| formula | case | functional | remark | +1/0 trap level above the Si0.75Ge0.25 valence band edge [eV] |
|---|---|---|---|---|
| SiO2 on Si0.75Ge0.25(001) pseudomorphic to Si | Si dangling bond (backed by two Si and one Ge, a model of the Pb1 centre) near the interface, in the Si0.75Ge0.25, 1.0 Å away from interface 1 | HISS | one site in one model; one charge is only metastable; the same calculation in HSE06 failed its lab check on Si and SiC | -0.05 |